ordered Mg0.5Cd0.25Hg0.25Se (#156); DFT-r2SCAN; effective mass of electrons 0.12 m₀
SrAu2SnSe4 (#23); MVS; effective mass of electrons 0.52 m₀
SrPb2O2Cl2 (#12); DFT-r2SCAN; effective mass of electrons 0.58 m₀
Sr5SnS6 (#12); DFT-r2SCAN (remark: doubtful); effective mass of electrons 0.44 m₀
BaInTaO5 (C2/c); r²SCAN+D3(BJ)-ATM; effective mass of electrons 0.46 m₀
Mo3S5Te (Cm); vdW-DF; effective mass of electrons 0.68 m₀
ordered Ga0.25Al0.75As0.5Sb0.5 (#6); DFT-r2SCAN; effective mass of electrons 0.18 m₀
Al3Sc6In2GaN12 (P-1); r²SCAN+rVV10 (remark: doubtful); effective mass of electrons 0.50 m₀
BeOsSi (#107); HSE03; effective mass of electrons 0.52 m₀
K3In2Br5 (I4/mmm); HSEsol; effective mass of electrons 0.36 m₀
ordered Hf0.5Zr0.5SSe (#12), nanosheet, 5 layers; rVV10; effective mass of electrons 0.46 m₀
BaSiF6 (#225); r²SCAN+D4; effective mass of electrons 0.63 m₀